Pt2Ni2SiGe3 (No. 6) / RPBE / density of states within about 0.2 eV of the Fermi level: 0.276 states/eV per atom